Calculated properties

isolated ZnO(10-10) slab of 6 cation planes built from the P6_3mc wurtzite phase, in-plane lattice: relaxed, reference area: as cut, surfaces: bare / r2SCAN+rVV10 (remark: not checked against measurements) / lower principal in-plane strain from the bulk's lattice (positive if tensile): 0.57 % / higher principal in-plane strain from the bulk's lattice (positive if tensile): 1.25 % / energy gained by relaxing the in-plane lattice: 2.2 meV per cation
freestanding Hf0.5Zr0.5O2 membrane with (110) faces and 8 cation layers, derived from the monoclinic P21/c polymorph, ordering: alternating Hf/Zr planes, in-plane lattice: relaxed, areas: as cut, adsorbates: none / r2SCAN+rVV10 (remark: not checked against measurements) / lower principal in-plane strain from the bulk's lattice (positive if tensile): -1.47 % / higher principal in-plane strain from the bulk's lattice (positive if tensile): 1.82 % / energy gained by relaxing the in-plane lattice: 11.5 meV per cation
Pbcn ZrO2 (111) slab in vacuum (5 cation layers), indexed to lattice parameters 5.0, 5.6 and 5.2 Å, clean slab with relaxed in-plane lattice vectors, areas of the bulk-truncated slab / r2SCAN+rVV10 (remark: not checked against measurements; the Pbcn crystal isn't quite a minimum; the film left that phase as it relaxed, and what it became depends on the search) / lower principal in-plane strain from the bulk's lattice (positive if tensile): -13.89 % / higher principal in-plane strain from the bulk's lattice (positive if tensile): -5.51 % / energy gained by relaxing the in-plane lattice: 211.9 meV per cation
free-standing (100) slab of polar orthorhombic (Pca21) HfO2 with 8 cation layers, polar axis along c, in-plane lattice parameters relaxed, areas refer to the as-cut cell, clean surfaces / r2SCAN+rVV10 (remark: not checked against measurements) / lower principal in-plane strain from the bulk's lattice (positive if tensile): -2.94 % / higher principal in-plane strain from the bulk's lattice (positive if tensile): 3.02 % / energy gained by relaxing the in-plane lattice: 33.0 meV per cation